Calculated properties

[TiF<sub>5</sub>(H<sub>2</sub>O)]⁻ anion in water, oct., spin mult. 1 by ωB97M-V/SMD//B3LYP-D4 with no outer waters => net atomic charge of titanium from intrinsic atomic orbitals 1.66 e, average intrinsic atomic orbital (IAO) charge per F ligand -0.56 e, IAO-derived charge of the aquo ligand 0.15 e, IAO partial charge of the most positively charged hydrogen atom 0.434 e
[TiO(HPO<sub>4</sub>)(H<sub>2</sub>O)<sub>4</sub>] in water, distorted octahedral, singlet, ligand bound by 1 phosphoryl O, protonated at phosphoryl O; ligand, in any protonation state: phosphate by ωB97M-V/SMD//B3LYP-D4 with no outer waters => net atomic charge of titanium from intrinsic atomic orbitals 1.41 e, sum of IAO partial charges over the atoms of the HPO<sub>4</sub> ligand -1.36 e, average H2O ligand charge (IAO) 0.15 e, intrinsic atomic orbital (IAO) partial charge of the oxo ligand -0.64 e, IAO partial charge of the most positively charged hydrogen atom 0.451 e
aqueous [Ti(OH)(H2O)5]³⁺, octahedral, singlet by ωB97M-V/SMD//B3LYP-D4 with no outer waters => net atomic charge of titanium from intrinsic atomic orbitals 1.60 e, average H2O ligand charge (IAO) 0.29 e, IAO partial charge of the OH ligand -0.03 e, IAO partial charge of the most positively charged hydrogen atom 0.470 e
[Ti(OH)<sub>2</sub>(H<sub>2</sub>O)<sub>4</sub>]+ in aqueous media, S = 1/2 state in an octahedral environment by ωB97M-V/SMD//B3LYP-D4 with no outer waters => net atomic charge of titanium from intrinsic atomic orbitals 1.36 e, IAO group charge averaged over the hydroxide ligands -0.50 e, average H2O ligand charge (IAO) 0.16 e, IAO partial charge of the most positively charged hydrogen atom 0.440 e, spin population at the Ti center 1.01